First-principles data

ZnSr2SbN in No. 11 / r2SCAN+rVV10 / density of states effective mass for electrons 2.1 m_0 / effective DOS N_c (T = 300 K) 7.6e+19 per cm³ / gap to the next-higher conduction band 0.00 eV / hole effective mass 0.24 m_0 / density-of-states mass m_d* for holes 0.47 m_0 / 300 K effective density of valence-band states N_V 8.1e+18 per cm³
Li3AcP2 in P-3m1 / r²SCAN / density of states effective mass for electrons 1.0 m_0 / effective DOS N_c (T = 300 K) 2.5e+19 per cm³ / gap to the next-higher conduction band 1.96 eV / hole effective mass 0.56 m_0 / density-of-states mass m_d* for holes 2.4 m_0 / 300 K effective density of valence-band states N_V 9.3e+19 per cm³
In2RbCsI8 in No. 148 / r2SCAN+rVV10 / density of states effective mass for electrons 0.66 m_0 / effective DOS N_c (T = 300 K) 1.4e+19 per cm³ / gap to the next-higher conduction band 0.27 eV / hole effective mass 4.4 m_0 / density-of-states mass m_d* for holes 6.7 m_0 / 300 K effective density of valence-band states N_V 4.4e+20 per cm³
Mn3Cs2S4 in No. 72 / r2SCAN+rVV10 / density of states effective mass for electrons 4.2 m_0 / effective DOS N_c (T = 300 K) 2.1e+20 per cm³ / splitting between the lowest CB and the next like-spin CB 0.01 eV / hole effective mass 4.8 m_0 / density-of-states mass m_d* for holes 6.9 m_0 / 300 K effective density of valence-band states N_V 4.5e+20 per cm³
ReRbF6 in No. 166 / r²SCAN / density of states effective mass for electrons 4.3 m_0 / effective DOS N_c (T = 300 K) 2.2e+20 per cm³ / splitting between the lowest CB and the next like-spin CB 4.56 eV / spin splitting between the conduction band edges 0.82 eV / hole effective mass 26 m_0 / density-of-states mass m_d* for holes 11 m_0
UBr4Cl in No. 2 / r2SCAN+rVV10 / density of states effective mass for electrons 21 m_0 / effective DOS N_c (T = 300 K) 2.4e+21 per cm³ / splitting between the lowest CB and the next like-spin CB 0.00 eV / density-of-states mass m_d* for holes 26 m_0 / 300 K effective density of valence-band states N_V 3.4e+21 per cm³ / E(VB) − E(VB−1) in the spin channel of the valence-band maximum 0.00 eV
UCaNa2Se4 in No. 10 / r2SCAN+rVV10 / density of states effective mass for electrons 3.1 m_0 / effective DOS N_c (T = 300 K) 1.4e+20 per cm³ / splitting between the lowest CB and the next like-spin CB 0.23 eV / hole effective mass 2.0 m_0 / density-of-states mass m_d* for holes 3.3 m_0 / 300 K effective density of valence-band states N_V 1.5e+20 per cm³
OsLi2Br6 in No. 162 / r2SCAN+rVV10 / density of states effective mass for electrons 6.5 m_0 / effective DOS N_c (T = 300 K) 4.2e+20 per cm³ / splitting between the lowest CB and the next like-spin CB 0.02 eV / hole effective mass 8.9 m_0 / density-of-states mass m_d* for holes 11 m_0 / 300 K effective density of valence-band states N_V 8.6e+20 per cm³